Relaxed structures from a DFT study of B on Si's site at the Si core of the Lomer edge dislocation in SiC (F-43m)

They can include metastable forms and reference structures, such as a clean host or a free molecule. Learned potentials proposed many of the starting structures, and made any amorphous part.

The defect in the dipole's cell (BC280Si279, net moment 1 μB), relaxed in r2SCAN:
560
Lattice="15.3561 -15.482 -1.5404 15.3562 15.482 1.5401 0 0 12.3218" pbc="T T T"
Si 15.298 -13.825 -0.001
C 13.907 -12.652 0
C 16.953 -12.731 -0.001
Si 18.834 -9.463 -0.008
Si 15.746 -9.399 -0.001
Si 12.735 -9.315 0
Si 9.729 -9.201 0
C 20.439 -8.373 -0.005
C 14.276 -8.262 0
C 17.319 -8.317 -0.004
C 8.19 -8.187 0
C 11.27 -8.2 0
Si 6.65 -5.152 0
Si 9.724 -5.149 0
Si 12.733 -5.062 -0.001
Si 15.735 -4.991 -0.001
Si 18.825 -4.957 -0.001
Si 21.968 -4.889 -0.001
Si 25.119 -4.886 0
C 8.186 -4.163 -0.001
C 5.175 -4.054 0.001
C 11.194 -4.044 -0.002
C 14.168 -3.904 0
C 17.221 -3.865 0
C 20.343 -3.798 0
C 26.742 -3.796 0
C 23.542 -3.7 0
Si 6.995 -0.99 -0.045
Si 9.324 -0.998 -0.011
Si 4.119 -0.709 -0.001
Si 12.213 -0.671 0
Si 1.091 -0.597 0.003
Si 15.264 -0.584 0
Si 18.365 -0.518 0
Si 28.715 -0.521 0
Si 21.554 -0.367 0
Si 25.53 -0.367 0
C 15.055 -14.91 1.54
Si 14.068 -11.563 1.54
Si 17.116 -11.637 1.54
C 18.757 -10.571 1.539
C 15.66 -10.491 1.54
C 12.674 -10.37 1.541
Si 8.189 -7.174 1.54
Si 11.27 -7.177 1.541
Si 14.286 -7.192 1.54
Si 17.328 -7.201 1.538
Si 20.439 -7.219 1.538
Si 23.544 -7.218 1.54
C 6.643 -6.166 1.541
C 9.734 -6.164 1.541
C 12.777 -6.11 1.539
C 15.791 -6.086 1.539
C 18.872 -6.086 1.539
C 21.99 -6.047 1.54
Si 8.178 -3.143 1.527
Si 5.248 -3.004 1.536
Si 11.118 -2.997 1.535
Si 14.046 -2.819 1.54
Si 17.103 -2.763 1.54
Si 20.26 -2.673 1.54
Si 26.823 -2.671 1.54
Si 23.542 -2.543 1.54
C 6.759 -2.01 1.515
C 9.596 -2.019 1.527
C 3.907 -1.769 1.545
C 12.452 -1.753 1.54
C 15.473 -1.672 1.54
C 18.566 -1.616 1.54
C 28.516 -1.616 1.541
C 21.774 -1.484 1.54
C 25.31 -1.484 1.54
Si 6.176 1.42 1.476
Si 10.162 1.442 1.534
Si 3.02 1.583 1.538
Si 13.346 1.599 1.539
Si 16.43 1.662 1.54
Si 19.446 1.758 1.54
Si 27.641 1.757 1.54
Si 22.256 2.086 1.54
Si 24.832 2.086 1.54
C 8.215 2.404 1.521
C 4.751 2.644 1.54
C 11.617 2.661 1.539
C 14.778 2.76 1.54
C 17.825 2.832 1.54
C 20.705 3.051 1.54
C 26.384 3.051 1.54
C 23.545 3.324 1.54
Si 6.63 5.92 1.533
Si 12.919 6.046 1.544
Si 15.994 6.09 1.541
Si 19.001 6.168 1.54
Si 22.006 6.281 1.54
C 8.193 7.099 1.539
C 11.315 7.138 1.546
C 14.428 7.183 1.542
C 17.462 7.223 1.541
C 20.466 7.282 1.541
Si 18.994 10.413 1.542
Si 12.908 10.532 1.542
Si 15.994 10.49 1.542
C 14.508 11.618 1.542
C 17.556 11.569 1.543
Si 9.776 5.958 1.55
Si 15.304 -13.823 3.08
C 13.91 -12.652 3.081
C 16.96 -12.729 3.08
Si 18.826 -9.452 3.08
Si 15.744 -9.398 3.081
Si 12.734 -9.314 3.081
Si 9.729 -9.201 3.081
C 20.434 -8.368 3.08
C 14.274 -8.261 3.081
C 17.314 -8.311 3.08
C 8.189 -8.186 3.081
C 11.268 -8.199 3.081
Si 6.652 -5.146 3.078
Si 9.721 -5.142 3.077
Si 12.732 -5.062 3.079
Si 15.735 -4.992 3.08
Si 18.825 -4.958 3.08
Si 21.967 -4.89 3.08
Si 25.119 -4.886 3.08
C 8.183 -4.149 3.073
C 5.18 -4.046 3.078
C 11.194 -4.042 3.077
C 14.169 -3.905 3.08
C 17.221 -3.866 3.08
C 20.343 -3.799 3.08
C 26.744 -3.795 3.081
C 23.542 -3.7 3.08
Si 7.033 -1.024 3.07
Si 9.336 -1.022 3.078
Si 4.165 -0.68 3.077
Si 12.206 -0.672 3.08
Si 1.112 -0.589 3.081
Si 15.259 -0.583 3.08
Si 18.362 -0.518 3.08
Si 28.723 -0.519 3.08
Si 21.553 -0.367 3.08
Si 25.532 -0.367 3.08
C 5.882 0.38 3.057
C 10.488 0.385 3.079
C 2.783 0.508 3.081
C 13.588 0.517 3.08
C 16.674 0.575 3.08
C 19.767 0.672 3.08
C 27.319 0.672 3.08
C 22.726 1.068 3.08
C 24.362 1.068 3.08
Si 8.191 3.565 3.074
Si 4.901 3.749 3.078
Si 11.48 3.763 3.08
Si 14.619 3.852 3.08
Si 17.665 3.92 3.08
Si 20.613 4.103 3.08
Si 26.476 4.103 3.08
Si 23.545 4.29 3.08
C 6.597 4.765 3.077
C 9.787 4.78 3.079
C 12.982 4.924 3.081
C 16.076 4.996 3.081
C 19.06 5.112 3.081
C 22.017 5.274 3.08
C 25.074 5.274 3.081
Si 11.302 8.28 3.084
Si 14.41 8.291 3.083
Si 17.448 8.29 3.082
Si 20.463 8.303 3.081
C 9.743 9.44 3.081
C 12.866 9.408 3.083
C 15.944 9.4 3.083
C 18.956 9.369 3.082
Si 14.623 12.718 3.082
Si 17.675 12.653 3.083
C 16.248 13.803 3.083
C 15.056 -14.91 4.621
Si 14.068 -11.563 4.621
Si 17.116 -11.637 4.621
C 18.757 -10.571 4.622
C 15.66 -10.491 4.621
C 12.674 -10.37 4.62
Si 8.189 -7.171 4.62
Si 11.268 -7.174 4.62
Si 14.285 -7.191 4.621
Si 17.328 -7.201 4.623
Si 20.439 -7.219 4.623
Si 23.545 -7.218 4.621
C 6.645 -6.161 4.62
C 9.731 -6.157 4.62
C 12.775 -6.108 4.621
C 15.791 -6.086 4.622
C 18.872 -6.086 4.622
C 21.99 -6.047 4.621
Si 8.185 -3.154 4.62
Si 5.251 -3.006 4.62
Si 11.123 -3.003 4.62
Si 14.046 -2.819 4.621
Si 17.103 -2.763 4.621
Si 20.26 -2.672 4.621
Si 26.826 -2.67 4.62
Si 23.542 -2.543 4.62
C 6.767 -2.029 4.62
C 9.604 -2.031 4.621
C 3.923 -1.756 4.621
C 12.451 -1.752 4.62
C 15.472 -1.671 4.62
C 18.565 -1.615 4.62
C 28.521 -1.615 4.62
C 21.774 -1.484 4.62
C 25.311 -1.484 4.62
Si 6.224 1.433 4.62
Si 10.152 1.439 4.621
Si 3.036 1.592 4.621
Si 13.338 1.6 4.62
Si 16.426 1.662 4.62
Si 19.444 1.758 4.62
Si 27.644 1.758 4.62
Si 22.256 2.086 4.62
Si 24.832 2.086 4.62
C 8.194 2.402 4.62
C 4.77 2.648 4.62
C 11.607 2.658 4.621
C 14.773 2.759 4.62
C 17.822 2.831 4.62
C 20.704 3.05 4.62
C 26.385 3.05 4.62
C 23.545 3.323 4.62
Si 6.624 5.93 4.621
Si 9.758 5.938 4.621
Si 12.911 6.041 4.621
Si 15.991 6.088 4.621
Si 19 6.168 4.621
Si 22.006 6.28 4.621
C 8.189 7.099 4.621
C 11.303 7.127 4.621
C 14.423 7.179 4.621
C 17.46 7.222 4.621
C 20.466 7.282 4.621
Si 18.999 10.418 4.62
Si 12.91 10.533 4.621
Si 15.997 10.493 4.622
C 14.512 11.62 4.622
C 17.562 11.574 4.623
Si 15.298 -13.825 6.162
C 13.907 -12.652 6.161
C 16.953 -12.731 6.162
Si 18.834 -9.463 6.169
Si 15.746 -9.398 6.162
Si 12.735 -9.314 6.16
Si 9.729 -9.201 6.16
C 20.439 -8.373 6.166
C 14.276 -8.262 6.161
C 17.319 -8.317 6.165
C 8.19 -8.186 6.16
C 11.269 -8.199 6.16
Si 6.652 -5.147 6.162
Si 9.721 -5.142 6.164
Si 12.732 -5.061 6.162
Si 15.735 -4.991 6.161
Si 18.825 -4.957 6.162
Si 21.968 -4.889 6.161
Si 25.12 -4.886 6.16
C 8.184 -4.15 6.168
C 5.18 -4.046 6.162
C 11.194 -4.042 6.164
C 14.168 -3.904 6.161
C 17.221 -3.865 6.161
C 20.343 -3.798 6.161
C 26.744 -3.795 6.16
C 23.543 -3.7 6.161
Si 7.033 -1.025 6.169
Si 9.336 -1.022 6.164
Si 4.165 -0.68 6.164
Si 12.206 -0.672 6.161
Si 1.112 -0.589 6.161
Si 15.259 -0.583 6.161
Si 18.362 -0.518 6.161
Si 28.723 -0.519 6.161
Si 21.554 -0.367 6.161
Si 25.532 -0.367 6.161
C 5.883 0.381 6.183
C 10.488 0.385 6.163
C 2.783 0.508 6.161
C 13.588 0.517 6.161
C 16.674 0.575 6.161
C 19.767 0.672 6.161
C 27.32 0.671 6.161
C 22.726 1.068 6.161
C 24.362 1.068 6.161
Si 8.191 3.564 6.167
Si 4.901 3.749 6.163
Si 11.48 3.763 6.161
Si 14.619 3.852 6.161
Si 17.666 3.92 6.161
Si 20.614 4.103 6.161
Si 26.476 4.103 6.161
Si 23.545 4.29 6.161
C 6.597 4.765 6.164
C 9.787 4.779 6.162
C 12.982 4.924 6.161
C 16.076 4.996 6.16
C 19.06 5.112 6.16
C 22.017 5.274 6.16
C 25.074 5.274 6.16
Si 11.303 8.28 6.157
Si 14.411 8.291 6.159
Si 17.45 8.292 6.16
Si 20.465 8.305 6.16
C 9.743 9.439 6.16
C 12.867 9.408 6.159
C 15.946 9.401 6.16
C 18.959 9.372 6.16
Si 14.628 12.721 6.161
Si 17.685 12.66 6.161
C 16.258 13.808 6.161
C 15.04 -14.914 7.7
Si 14.067 -11.564 7.701
Si 17.115 -11.64 7.702
C 18.771 -10.591 7.713
C 15.662 -10.492 7.701
C 12.675 -10.37 7.7
Si 8.19 -7.174 7.7
Si 11.271 -7.177 7.701
Si 14.286 -7.192 7.701
Si 17.329 -7.201 7.702
Si 20.441 -7.219 7.703
Si 23.548 -7.218 7.701
C 6.644 -6.166 7.7
C 9.734 -6.164 7.7
C 12.777 -6.111 7.702
C 15.792 -6.085 7.701
C 18.873 -6.085 7.702
C 21.992 -6.047 7.701
Si 8.178 -3.144 7.714
Si 5.248 -3.005 7.705
Si 11.118 -2.997 7.706
Si 14.045 -2.819 7.701
Si 17.103 -2.762 7.701
Si 20.261 -2.672 7.701
Si 26.824 -2.671 7.7
Si 23.542 -2.543 7.701
C 6.759 -2.011 7.725
C 9.596 -2.019 7.715
C 3.907 -1.769 7.696
C 12.451 -1.752 7.701
C 15.473 -1.672 7.701
C 18.566 -1.615 7.701
C 28.516 -1.617 7.7
C 21.774 -1.484 7.701
C 25.31 -1.484 7.701
Si 10.161 1.441 7.707
Si 3.02 1.583 7.703
Si 13.346 1.599 7.702
Si 16.43 1.661 7.701
Si 19.446 1.758 7.701
Si 27.641 1.757 7.701
Si 22.257 2.086 7.701
Si 24.832 2.086 7.701
C 8.213 2.403 7.72
C 4.752 2.643 7.701
C 11.617 2.661 7.702
C 14.778 2.76 7.701
C 17.825 2.831 7.701
C 20.705 3.05 7.701
C 26.384 3.051 7.701
C 23.545 3.324 7.701
Si 6.63 5.92 7.708
Si 9.776 5.958 7.691
Si 12.919 6.046 7.697
Si 15.995 6.09 7.7
Si 19.002 6.168 7.7
Si 22.007 6.281 7.7
C 8.194 7.099 7.702
C 11.315 7.137 7.695
C 14.428 7.182 7.699
C 17.463 7.223 7.7
C 20.467 7.282 7.7
Si 18.999 10.418 7.701
Si 12.909 10.532 7.699
Si 15.997 10.492 7.699
C 14.511 11.619 7.699
C 17.562 11.574 7.698
Si 6.178 1.421 7.764
Si 15.285 -13.83 9.241
C 13.901 -12.652 9.241
C 16.934 -12.732 9.241
Si 18.835 -9.461 9.241
Si 15.747 -9.398 9.241
Si 12.736 -9.315 9.241
Si 9.73 -9.201 9.241
C 20.441 -8.373 9.241
C 14.277 -8.262 9.241
C 17.32 -8.315 9.241
C 8.19 -8.187 9.241
C 11.27 -8.2 9.241
Si 6.65 -5.152 9.241
Si 9.724 -5.149 9.241
Si 12.733 -5.062 9.242
Si 15.735 -4.991 9.241
Si 18.826 -4.957 9.241
Si 21.968 -4.889 9.241
Si 25.12 -4.886 9.241
C 8.186 -4.163 9.242
C 5.175 -4.054 9.24
C 11.194 -4.045 9.243
C 14.168 -3.904 9.241
C 17.221 -3.865 9.241
C 20.344 -3.798 9.241
C 26.743 -3.796 9.241
C 23.543 -3.7 9.241
Si 4.119 -0.709 9.243
Si 12.213 -0.671 9.241
Si 1.091 -0.598 9.238
Si 15.264 -0.584 9.241
Si 18.365 -0.518 9.241
Si 28.715 -0.521 9.241
Si 21.554 -0.367 9.241
Si 25.53 -0.367 9.241
C 10.511 0.388 9.247
C 2.744 0.488 9.237
C 13.6 0.515 9.242
C 16.68 0.574 9.241
C 19.77 0.671 9.241
C 27.313 0.67 9.241
C 22.726 1.068 9.241
C 24.361 1.069 9.241
Si 8.273 3.599 9.225
Si 11.515 3.772 9.239
Si 14.633 3.854 9.241
Si 17.672 3.921 9.241
Si 20.616 4.103 9.241
Si 26.477 4.103 9.241
Si 23.546 4.29 9.241
C 9.834 4.818 9.227
C 13.003 4.934 9.238
C 16.085 4.999 9.24
C 19.064 5.114 9.24
C 22.018 5.275 9.241
C 25.074 5.275 9.241
Si 11.305 8.281 9.239
Si 14.412 8.291 9.239
Si 17.449 8.29 9.24
Si 20.464 8.303 9.24
C 9.745 9.44 9.241
C 12.868 9.408 9.24
C 15.945 9.401 9.239
C 18.957 9.369 9.239
Si 14.623 12.718 9.239
Si 17.674 12.652 9.238
C 16.248 13.802 9.238
Si 6.995 -0.991 9.284
Si 9.324 -0.998 9.253
Si 4.91 3.696 9.258
C 6.619 4.742 9.256
C 5.782 0.391 9.355
C 15.04 -14.914 10.782
Si 14.067 -11.564 10.782
Si 17.115 -11.641 10.78
C 18.771 -10.591 10.77
C 15.662 -10.492 10.781
C 12.675 -10.37 10.782
Si 8.189 -7.174 10.781
Si 11.271 -7.178 10.781
Si 14.287 -7.193 10.781
Si 17.329 -7.201 10.78
Si 20.441 -7.219 10.779
Si 23.548 -7.217 10.781
C 6.643 -6.167 10.781
C 9.734 -6.165 10.781
C 12.778 -6.111 10.781
C 15.792 -6.085 10.781
C 18.873 -6.085 10.781
C 21.992 -6.047 10.781
Si 8.184 -3.16 10.781
Si 5.238 -3.018 10.781
Si 11.118 -2.997 10.781
Si 14.046 -2.819 10.781
Si 17.103 -2.762 10.781
Si 20.261 -2.672 10.781
Si 26.822 -2.672 10.781
Si 23.542 -2.543 10.781
C 6.76 -2.051 10.781
C 9.593 -2.024 10.782
C 3.892 -1.784 10.781
C 12.452 -1.753 10.782
C 15.474 -1.672 10.781
C 18.567 -1.616 10.781
C 28.513 -1.618 10.781
C 21.775 -1.484 10.781
C 25.308 -1.484 10.781
B 5.58 1.162 10.781
Si 10.27 1.477 10.782
Si 2.966 1.555 10.782
Si 13.38 1.605 10.781
Si 16.442 1.663 10.781
Si 19.45 1.758 10.781
Si 27.637 1.757 10.781
Si 22.258 2.086 10.781
Si 24.832 2.086 10.781
C 4.761 2.528 10.781
C 8.685 2.613 10.782
C 11.706 2.672 10.782
C 14.806 2.761 10.781
C 17.834 2.832 10.781
C 20.708 3.051 10.781
C 26.382 3.052 10.781
C 23.545 3.324 10.781
Si 6.636 5.921 10.782
Si 9.781 5.959 10.781
Si 12.924 6.046 10.781
Si 15.997 6.09 10.781
Si 19.002 6.168 10.781
Si 22.007 6.281 10.781
C 8.198 7.1 10.781
C 11.318 7.137 10.781
C 14.431 7.183 10.781
C 17.464 7.224 10.781
C 20.467 7.282 10.781
Si 18.994 10.413 10.78
Si 12.908 10.531 10.781
Si 15.994 10.49 10.78
C 14.509 11.618 10.781
C 17.556 11.569 10.779
C 5.781 0.391 12.207
C 10.511 0.388 12.317
C 2.744 0.488 12.327
C 13.6 0.515 12.321
C 16.68 0.574 12.322
C 19.77 0.671 12.322
C 27.313 0.671 12.322
C 22.726 1.068 12.322
C 24.36 1.069 12.322
Si 8.273 3.6 12.339
Si 4.909 3.697 12.305
Si 11.515 3.772 12.325
Si 14.633 3.854 12.322
Si 17.672 3.921 12.321
Si 20.616 4.103 12.321
Si 26.477 4.103 12.322
Si 23.546 4.29 12.321
C 6.619 4.742 12.307
C 9.834 4.818 12.336
C 13.003 4.934 12.325
C 16.085 4.999 12.322
C 19.064 5.114 12.322
C 22.018 5.275 12.322
C 25.074 5.275 12.322
Si 11.305 8.281 12.324
Si 14.412 8.291 12.323
Si 17.448 8.29 12.322
Si 20.463 8.302 12.322
C 9.745 9.44 12.322
C 12.867 9.408 12.323
C 15.945 9.401 12.322
C 18.956 9.369 12.322
Si 17.666 12.645 12.322
Si 14.619 12.717 12.322
C 16.243 13.8 12.322
